{"formula": "InGaZnO4 (amorphous, quench rate = 3 K/ps)", "case": "O atom (bonded to 2 Ga and 1 Zn; to 3 Ga and 1 Zn without the defect; 3.03 Å from the defect) at an O vacancy holding one H (charge +1; as H on metal; the missing O was bonded to 2 In and 1 Ga; nearest metals Ga at 1.9 Å, In at 2.0 Å, In at 2.4 Å, Ga at 3.3 Å and Zn at 3.4 Å)", "xc": "HSE06 on r2SCAN geometries", "remark": "such values missed their lab check; a learned potential made the glass", "¹⁷O quadrupole coupling C_Q (eQV_zz/h) [MHz]": 3.35}